BaCaPdO₄ [P2/m, No. 10] by DFT (LDA) (remark: doubtful) -> one-third of the trace of the high-frequency dielectric tensor 4.984, directionally averaged long-wavelength refractive index 2.232
Li₃Lu₂ScTe₆ [P3̄1m, No. 162] by DFT-PBEsol (remark: doubtful) -> one-third of the trace of the high-frequency dielectric tensor 10.72, directionally averaged long-wavelength refractive index 3.274
MgZnGeO4 [Imma] by DFT-PBEsol -> one-third of the trace of the high-frequency dielectric tensor 4.048, directionally averaged long-wavelength refractive index 2.012
Al₂STe₂ [Imm2, No. 44] by DFT-r2SCAN -> one-third of the trace of the high-frequency dielectric tensor 5.915, directionally averaged long-wavelength refractive index 2.432
MgTiIrTl [F4̄3m, No. 216] by DFT-PBEsol (remark: doubtful) -> one-third of the trace of the high-frequency dielectric tensor 24.68, directionally averaged long-wavelength refractive index 4.968
Sc₂GaCu₃O₆ [C2/m, No. 12] by DFT-PBEsol (remark: doubtful: it relaxed to a cell whose proportions differ from the given one's by over 8%) -> one-third of the trace of the high-frequency dielectric tensor 6.103, average κ_L at 300 K 11.27 W m-1 K-1, direction-averaged lattice contribution to the thermal conductivity at 300 K with every element isotopically pure 11.35 W m-1 K-1, directionally averaged long-wavelength refractive index 2.470
NaLaLiInCl₆ [R3, No. 146] by DFT-PBEsol -> one-third of the trace of the high-frequency dielectric tensor 3.304, directionally averaged long-wavelength refractive index 1.818, refractive index difference n_e − n_o -0.054
CaSiTeO₆ [P6̄c2, No. 188], ε_[0001] = +4.5%, uniaxial by HLE16 -> one-third of the trace of the high-frequency dielectric tensor 2.989, directionally averaged long-wavelength refractive index 1.729, refractive index difference n_e − n_o -0.175
Y₂Si₂O₇ (YDS) [P2₁/m, No. 11] by DFT-r2SCAN -> one-third of the trace of the high-frequency dielectric tensor 3.099, directionally averaged long-wavelength refractive index 1.760; vs observed: Y2Si2O7 (phase not stated): refractive index 1.744 (at 589 nm, greatest principal value)
BaPO₃ [R3m, No. 160] by DFT-PBEsol (remark: doubtful) -> one-third of the trace of the high-frequency dielectric tensor 3.211, directionally averaged long-wavelength refractive index 1.792
Sn₂F₃Br [Cmcm, No. 63] by DFT-PBEsol -> one-third of the trace of the high-frequency dielectric tensor 4.546, directionally averaged long-wavelength refractive index 2.132
Ba₂CaSnSe₃S [Pm, No. 6] by DFT-r2SCAN -> one-third of the trace of the high-frequency dielectric tensor 6.389, directionally averaged long-wavelength refractive index 2.528
Ba₂NF [R3̄m, No. 166], under 6 GPa by DFT-PBEsol (remark: doubtful) -> one-third of the trace of the high-frequency dielectric tensor 5.726, directionally averaged long-wavelength refractive index 2.393
Pb₃Zn₂SeSTe₃ [Cm, No. 8] by DFT-PBEsol (remark: doubtful) -> one-third of the trace of the high-frequency dielectric tensor 13.16, directionally averaged long-wavelength refractive index 3.628
SrLaPSe [R3m], -0.8% biaxial strain in the (0001) plane by DFT-PBEsol (remark: doubtful) -> one-third of the trace of the high-frequency dielectric tensor 9.137, directionally averaged long-wavelength refractive index 3.023
ordered Mg₀.₅Zn₀.₅S₀.₂₅Te₀.₅Se₀.₂₅ [Pm, No. 6] by DFT-PBEsol (remark: doubtful) -> one-third of the trace of the high-frequency dielectric tensor 6.547, directionally averaged long-wavelength refractive index 2.559
RbBaP [F4̄3m, No. 216] by DFT-PBEsol (remark: doubtful) -> one-third of the trace of the high-frequency dielectric tensor 6.480, directionally averaged long-wavelength refractive index 2.546
K₂SrSnTe₄ [I4̄2m, No. 121] by DFT-PBEsol (remark: doubtful) -> one-third of the trace of the high-frequency dielectric tensor 7.389, directionally averaged long-wavelength refractive index 2.718
SnHfSi₂O₇ [C2, No. 5] by AM05 -> one-third of the trace of the high-frequency dielectric tensor 4.040, directionally averaged long-wavelength refractive index 2.010
CsNaPdH₂ [I4mm, No. 107], (001)-plane biaxial strain: -1.5% by DFT-r2SCAN (remark: doubtful) -> one-third of the trace of the high-frequency dielectric tensor 6.835, directionally averaged long-wavelength refractive index 2.614
ordered K₀.₅Na₀.₅AuTe [Amm2, No. 38] by DFT-PBEsol (remark: doubtful: it relaxed to a cell whose proportions differ from the given one's by over 8%) -> one-third of the trace of the high-frequency dielectric tensor 6.298, directionally averaged long-wavelength refractive index 2.510, lowest zone-center optical phonon frequency (negative if imaginary) -26.27 cm⁻¹
NaLiZrF6 [P312] by DFT-r2SCAN -> one-third of the trace of the high-frequency dielectric tensor 2.143, directionally averaged long-wavelength refractive index 1.464, refractive index difference n_e − n_o 0.009
PbSiS4 [I-4] by DFT-PBEsol (remark: doubtful) -> one-third of the trace of the high-frequency dielectric tensor 8.300, directionally averaged long-wavelength refractive index 2.881
Rb2K3AgO2Te [Pmm2] by DFT-PBEsol -> one-third of the trace of the high-frequency dielectric tensor 3.483, directionally averaged long-wavelength refractive index 1.866
Cs₄ZnP₂ [R3̄m, No. 166], +1.6% biaxial (0001) strain at constant perpendicular cell length by DFT-PBEsol (remark: doubtful) -> one-third of the trace of the high-frequency dielectric tensor 5.233, directionally averaged long-wavelength refractive index 2.288
RbICl2 [P63/mmc] by DFT-r2SCAN -> one-third of the trace of the high-frequency dielectric tensor 2.442, directionally averaged long-wavelength refractive index 1.563, refractive index difference n_e − n_o 0.423
CsRb2TaSe4 [I-42m], on the lattice of CsRb2TaPo4 by DFT-PBEsol -> one-third of the trace of the high-frequency dielectric tensor 3.464, directionally averaged long-wavelength refractive index 1.861, refractive index difference n_e − n_o 0.018
Rb2TaSCl5 [I4mm] by DFT-PBEsol -> one-third of the trace of the high-frequency dielectric tensor 3.405, directionally averaged long-wavelength refractive index 1.845, refractive index difference n_e − n_o 0.067
Y₂O₂Te (yttrium oxytelluride) [P3̄m1, No. 164] by DFT-PBEsol (remark: doubtful) -> one-third of the trace of the high-frequency dielectric tensor 6.827, directionally averaged long-wavelength refractive index 2.613
Fr₂NaGaF₆ [Fm3̄m, No. 225] by DFT-PBEsol -> one-third of the trace of the high-frequency dielectric tensor 2.518, directionally averaged long-wavelength refractive index 1.587, refractive index difference n_e − n_o 0.000
TaPtAl [F4̄3m, No. 216] by EV93 (remark: doubtful) -> one-third of the trace of the high-frequency dielectric tensor 21.44, directionally averaged long-wavelength refractive index 4.630
ScVO4 [Cmcm] by DFT (LDA) -> one-third of the trace of the high-frequency dielectric tensor 4.527, directionally averaged long-wavelength refractive index 2.128